A (10-10) slab of InPt2Gd (about 8 Å thick, with Y for the outermost Gd) was studied in DFT (r2SCAN), where its net magnetization equals 0.90 μB/atom.